DFT results

Formula; Symmetry; Method; Remark; Ag2As2S3Te3–Ag2As2S3Se3 mixing energy (Cm endmembers as reference) [meV/atom]
Ag2As2S3Te2Se; Cm; GGA-PBE; doubtful: the cell and its end members may not have kept one structure; 7.590